Calculated properties

| compound | symmetry | case | method | remark | result |
|---|---|---|---|---|---|
| rubidium chromium vanadium chloride RbCrVCl<sub>6</sub> | P312, no. 149 | (11-20)-oriented surface, 6.2 Å thick layer | HSE12s | doubtful: it includes the strain energy of another functional's geometry | surface energy per unit area 0.2 J/m2 |
| Zr | Fm-3m | W substituting for Zr, 1 in 27 | r2SCAN+SOC | - | average DOS within approximately ±0.4 eV of the Fermi level 1.406 states/eV per atom |
| magnesium hafnium zirconium nitride Mg<sub>2</sub>HfZrN<sub>4</sub> | P2/m, no. 10 | gallium substitutional on magnesium (site 1 of 2), 1-in-8 replacement | optB88-vdW | doubtful: it includes the strain energy of another functional's geometry | substitution energy E<sub>sub</sub> 3.0 eV |
| Ca-La-Ag compound CaLa<sub>2</sub>Ag<sub>6</sub> | P6/mmm, no. 191 | (10-10)-oriented surface, 7.1 Å thick layer | vdW-DF-cx | doubtful | average DOS within approximately ±0.2 eV of the Fermi level 0.850 states/eV per atom |
| Ag-Au-Cu-Sn compound Ag<sub>7</sub>AuCuSn<sub>2</sub> | Cm, no. 8 | - | HSEsol | - | average DOS within approximately ±0.4 eV of the Fermi level 0.239 states/eV per atom |
| MgH<sub>2</sub>OCl<sub>2</sub>(100) surface | Pnma, no. 62 | 4.4 Å thick layer | HSE06 | - | surface energy per unit area 0.2 J/m2 |
| sodium aluminum selenide NaAlSe<sub>2</sub> | I-42d, no. 122 | (110)-oriented surface, 11.7 Å thick layer | rev-vdW-DF2 | - | E<sub>vac</sub> − E<sub>CBM</sub> 3.2 eV |
| Pt-Pd-Zn compound Pt<sub>4</sub>PdZn<sub>5</sub> | P4/mmm, no. 123 | (101)-oriented surface, 11.2 Å thick layer | PET-MAD-S 1.6 (machine-learned potential) | - | surface energy per unit area 1.8 J/m2 |